Computed values

P substituting for Al at the coincidence interface of Al-terminated θ-CuAl2(001) with Ti(0001), Γ = 1/1.08 atoms/nm², 3:15 interface supercell, twisted by 15°, Ti lattice strained 0.1% and -3.6%
functional: r2SCAN
remark: not checked against measurements; an idealized interface, with no sites tried inside the Ti; the partner has distorted; may depend strongly on the coverage; the host has moments that may be an artifact; the interface was relaxed in a higher electronic state; the conductor would break within itself first; the fracture surfaces are metastable
free-surface segregation energy from a substitutional site in bulk CuAl2 (negative if bound) (solute on the Ti fracture surface): -2.45 eV

substitutional Zn on the Cu sublattice at the Al-terminated θ-CuAl₂(001)/TiN(001) coincidence interface, Γ = 1/0.72 atoms/nm², 1:4 interface supercell, twisted by 0°, TiN lattice strained 0.3% and 0.3%
functional: r2SCAN
remark: not checked against measurements; an idealized interface, with no sites tried inside the TiN
free-surface segregation energy from a substitutional site in bulk CuAl2 (negative if bound) (solute on the CuAl2 fracture surface): -0.04 eV